First-principles data

Formula & Case & Functional & Bader charge of B (ground state) [e] \\
\hline
rock-salt MgO & complex formed by a boron dopant on a magnesium site and a fluorine dopant on an oxygen site (B_Mg–F_O), charge 0, atom: B with 2 O at 1.46 to 1.47 Å and 3 Mg at 2.30 to 2.35 Å, part of the defect & DFT-r2SCAN & 0.91 \\